Relaxed structures from a DFT study of the reaction N-Zr(NH2)2(NMe2)* + NH3 → N-Zr(NH2)3* + HNMe2 (co-reactant's ligand exchange; following N-H* + Zr(NMe2)4 → N-Zr(NMe2)3* + HNMe2 and then N-Zr(NMe2)3* + NH3 → N-Zr(NH2)(NMe2)2* + HNMe2 and then N-Zr(NH2)(NMe2)2* + NH3 → N-Zr(NH2)2(NMe2)* + HNMe2; the grafted Zr is bonded to one N, one NH and one NH2 of the surface) on β-Si3N4(0001) with 6.0 NH2 and 6.0 NH per nm²

They can include metastable forms, forms that only their symmetry keeps from distorting, and reference structures, such as a clean host or a free molecule. Many lattices were held, and may come from another functional. Learned potentials proposed many of the starting structures, and made any amorphous part.

A slab (50 H, 72 N, 45 Si and 1 Zr atoms), relaxed in r2SCAN+rVV10 with the first 60 atoms held:
168
Lattice="13.1581 0 0 -6.5791 11.3953 0 0 0 27.5" pbc="T T F"
H 10.907 0.976 6
H 6.859 1.361 6
H 1.971 1.461 6
H 4.328 4.775 6
H 0.28 5.159 6
H 8.55 5.26 6
H -2.251 8.573 6
H 6.859 8.958 6
H 1.971 9.058 6
H 4.546 1.866 6.36
H -0.657 2.727 6.36
H 9.268 3.005 6.359
H -2.033 5.664 6.36
H 5.922 6.525 6.36
H 2.69 6.803 6.359
H 4.546 9.463 6.36
H -0.657 10.323 6.36
H -3.89 10.602 6.359
N 8.772 0 7.197
Si 10.487 0.212 7.197
Si 7.731 1.378 7.197
Si 1.52 2.207 7.197
N -0.203 2.392 7.197
N 4.609 2.426 7.197
N 8.752 2.779 7.197
N 2.193 3.798 7.197
Si 3.908 4.011 7.197
Si 1.152 5.177 7.197
Si 8.099 6.006 7.197
N -1.97 6.225 7.197
N 6.376 6.19 7.197
N 2.173 6.577 7.197
N -4.386 7.597 7.197
Si -2.672 7.809 7.197
Si 7.731 8.975 7.197
Si 1.52 9.804 7.197
N -0.203 9.989 7.197
N 4.609 10.023 7.197
N -4.406 10.375 7.197
N 4.386 0 8.649
N 10.985 1.02 8.649
N 1.97 1.372 8.649
N 6.782 1.406 8.649
Si 5.059 1.591 8.649
Si -1.152 2.42 8.649
Si 9.251 3.586 8.649
N -2.193 3.798 8.649
N 4.406 4.818 8.649
N 0.203 5.205 8.649
N 8.549 5.171 8.649
Si -1.52 5.39 8.649
Si 5.427 6.218 8.649
Si 2.672 7.384 8.649
N 4.386 7.597 8.649
N -2.173 8.617 8.649
N 1.97 8.969 8.649
N 6.782 9.003 8.649
Si 5.059 9.188 8.649
Si -1.152 10.017 8.649
Si -3.908 11.183 8.649
N 8.772 -0.001 10.125
Si 10.491 0.199 10.101
Si 7.74 1.389 10.1
Si 1.507 2.213 10.09
N -0.218 2.387 10.092
N 4.613 2.415 10.097
N 8.758 2.794 10.095
N 2.191 3.801 10.139
Si 3.912 4.005 10.103
Si 1.157 5.194 10.109
Si 8.085 6.008 10.101
N -1.958 6.21 10.099
N 6.359 6.19 10.093
N 2.181 6.593 10.096
N -4.386 7.598 10.13
Si -2.664 7.795 10.103
Si 7.737 8.987 10.103
Si 1.508 9.804 10.101
N -0.217 9.987 10.093
N 4.62 10.012 10.095
N -4.397 10.389 10.095
N 1.974 1.38 11.536
Si 5.076 1.582 11.549
Si -1.17 2.402 11.547
N 10.979 1.004 11.553
N 6.794 1.408 11.553
Si 9.246 3.608 11.555
N 4.396 4.814 11.553
N 0.223 5.21 11.566
N 8.538 5.182 11.554
Si -1.494 5.386 11.565
Si 5.414 6.215 11.554
Si 2.667 7.401 11.561
N 4.386 7.605 11.649
N -2.169 8.599 11.555
N 1.952 8.975 11.556
N 6.799 9.028 11.559
Si 5.077 9.193 11.561
Si -1.159 9.999 11.552
Si -3.904 11.193 11.553
N -2.187 11.389 11.644
N -2.191 3.797 11.652
N -0.154 2.387 12.919
N 4.565 2.462 12.919
N 8.739 2.738 12.936
N 6.435 6.245 12.922
N -1.999 6.256 12.946
N 2.17 6.529 12.941
N -0.157 10.009 12.936
N 4.568 10.064 12.942
N -4.408 10.348 12.95
Si 10.475 0.239 13.028
Si 7.728 1.365 13.01
Si 1.539 2.219 12.968
Si 3.922 4.045 13.034
Si 8.127 6.022 13.015
Si -2.67 7.824 13.023
Si 7.729 8.974 13.023
Si 1.538 9.802 13.021
Si 1.123 5.183 13.064
N 2.204 3.797 13.23
N -4.377 7.613 13.179
N 2.185 11.394 13.173
H 9.505 2.673 13.61
H -0.519 3.036 13.617
H 2.91 6.497 13.644
H 6.096 6.927 13.602
H 4.152 9.429 13.625
H -3.652 10.29 13.634
H -0.537 10.634 13.643
H -2.385 5.629 13.652
H 4.706 1.935 13.772
N 10.839 1.15 14.434
N 6.739 1.354 14.45
N 4.397 4.926 14.42
N 8.683 5.192 14.422
N -2.233 8.731 14.434
N 6.728 8.901 14.428
N 2.097 8.98 14.428
N 1.852 1.492 14.538
H 8.397 4.231 14.548
N 0.296 4.998 14.527
H 5.368 5.205 14.457
H 1.8 8.029 14.594
H -1.242 8.861 14.593
H 6.045 9.633 14.568
H 1.368 0.605 14.651
H 2.834 1.318 14.724
H 11.749 1.472 14.742
H 6.392 2.258 14.75
H -0.454 5.637 14.76
H 7.208 0.911 15.231
H 10.249 0.96 15.232
H 4.098 4.456 15.281
H 8.618 5.716 15.284
H -2.686 8.393 15.275
H 7.202 8.656 15.287
H 2.123 9.524 15.28
Zr 1.23 3.584 15.856
N -0.2 2.222 16.511
H -0.068 1.22 16.569
H 3.694 2.305 16.577
N 3.19 3.185 16.59
H -0.909 2.49 17.183
H 0.64 5.912 17.221
H 3.587 3.752 17.33
N 0.958 4.962 17.368
H 1.141 4.831 18.356

A slab (50 H, 72 N, 45 Si and 1 Zr atoms), relaxed in r2SCAN+rVV10 with the first 60 atoms held:
168
Lattice="13.1581 0 0 -6.5791 11.3953 0 0 0 27.5" pbc="T T F"
H 10.907 0.976 6
H 6.859 1.361 6
H 1.971 1.461 6
H 4.328 4.775 6
H 0.28 5.159 6
H 8.55 5.26 6
H -2.251 8.573 6
H 6.859 8.958 6
H 1.971 9.058 6
H 4.546 1.866 6.36
H -0.657 2.727 6.36
H 9.268 3.005 6.359
H -2.033 5.664 6.36
H 5.922 6.525 6.36
H 2.69 6.803 6.359
H 4.546 9.463 6.36
H -0.657 10.323 6.36
H -3.89 10.602 6.359
N 8.772 0 7.197
Si 10.487 0.212 7.197
Si 7.731 1.378 7.197
Si 1.52 2.207 7.197
N -0.203 2.392 7.197
N 4.609 2.426 7.197
N 8.752 2.779 7.197
N 2.193 3.798 7.197
Si 3.908 4.011 7.197
Si 1.152 5.177 7.197
Si 8.099 6.006 7.197
N -1.97 6.225 7.197
N 6.376 6.19 7.197
N 2.173 6.577 7.197
N -4.386 7.597 7.197
Si -2.672 7.809 7.197
Si 7.731 8.975 7.197
Si 1.52 9.804 7.197
N -0.203 9.989 7.197
N 4.609 10.023 7.197
N -4.406 10.375 7.197
N 4.386 0 8.649
N 10.985 1.02 8.649
N 1.97 1.372 8.649
N 6.782 1.406 8.649
Si 5.059 1.591 8.649
Si -1.152 2.42 8.649
Si 9.251 3.586 8.649
N -2.193 3.798 8.649
N 4.406 4.818 8.649
N 0.203 5.205 8.649
N 8.549 5.171 8.649
Si -1.52 5.39 8.649
Si 5.427 6.218 8.649
Si 2.672 7.384 8.649
N 4.386 7.597 8.649
N -2.173 8.617 8.649
N 1.97 8.969 8.649
N 6.782 9.003 8.649
Si 5.059 9.188 8.649
Si -1.152 10.017 8.649
Si -3.908 11.183 8.649
N 8.772 -0.001 10.128
Si 10.492 0.198 10.1
Si 7.739 1.389 10.102
Si 1.507 2.213 10.091
N -0.218 2.389 10.087
N 4.619 2.413 10.101
N 8.757 2.793 10.094
N 2.194 3.8 10.145
Si 3.916 4 10.104
Si 1.157 5.191 10.109
Si 8.085 6.01 10.1
N -1.954 6.214 10.099
N 6.359 6.19 10.092
N 2.179 6.591 10.094
N -4.385 7.599 10.131
Si -2.662 7.798 10.104
Si 7.738 8.988 10.102
Si 1.506 9.804 10.102
N -0.218 9.991 10.094
N 4.619 10.009 10.095
N -4.396 10.39 10.096
N 1.969 1.38 11.539
Si -1.179 2.414 11.534
N 10.985 1.004 11.551
N 6.8 1.412 11.558
Si 5.084 1.592 11.563
Si 9.242 3.608 11.553
N 10.96 3.804 11.64
N 4.404 4.805 11.554
N 0.223 5.201 11.565
N 8.538 5.182 11.552
Si -1.496 5.388 11.563
Si 5.415 6.212 11.555
Si 2.661 7.398 11.557
N -2.165 8.605 11.556
N 1.953 8.975 11.556
N 6.798 9.024 11.557
Si 5.075 9.186 11.558
Si -1.157 10.007 11.557
Si -3.901 11.195 11.554
N 4.393 0.005 11.656
N 4.382 7.599 11.652
N -0.167 2.431 12.899
N 4.591 2.482 12.941
N 8.747 2.734 12.936
N -1.987 6.26 12.947
N 6.446 6.253 12.915
N 2.153 6.522 12.934
N -0.152 10.016 12.938
N 4.566 10.056 12.94
N -4.406 10.34 12.942
Si 10.479 0.235 13.022
Si 7.729 1.366 13.022
Si 1.514 2.204 12.972
Si 3.927 4.053 13.046
Si 8.135 6.021 13.013
Si -2.662 7.828 13.026
Si 7.734 8.968 13.018
Si 1.541 9.805 13.021
Si 1.111 5.172 13.067
N 8.775 0 13.185
N -4.368 7.61 13.179
N 2.213 3.779 13.269
H 9.504 2.692 13.619
H -0.487 3.123 13.581
H 2.9 6.509 13.629
H 6.118 6.953 13.583
H 4.136 9.423 13.617
H -3.663 10.303 13.641
H -0.508 10.674 13.631
H -2.359 5.633 13.66
H 4.456 1.904 13.764
N 10.907 1.148 14.418
N 6.742 1.307 14.445
N 4.393 5.004 14.38
N 8.684 5.187 14.42
N -2.231 8.737 14.434
N 6.729 8.895 14.421
N 2.103 8.969 14.424
N 1.705 1.43 14.519
N 0.319 4.93 14.538
H 5.341 5.337 14.451
H 6.032 9.618 14.54
H 1.184 0.56 14.581
H 11.855 1.453 14.576
H 8.368 4.237 14.557
H 1.788 8.02 14.571
H -1.242 8.896 14.582
H 6.194 2.123 14.684
H -0.419 5.553 14.84
H 2.646 1.283 14.878
H 3.84 5.139 15.22
H 10.433 0.914 15.279
H 7.228 0.964 15.263
H 8.631 5.722 15.277
H -2.666 8.389 15.28
H 7.213 8.693 15.286
H 2.086 9.504 15.282
Zr 1.585 3.654 15.781
N 3.509 2.815 16.225
H 4.419 3.255 16.177
H 1.685 6.271 16.745
N 2.141 5.37 16.817
H -0.068 1.716 16.906
H 3.557 2.067 16.912
N 0.273 2.662 17.021
H 2.816 5.4 17.571
H -0.138 3.053 17.86
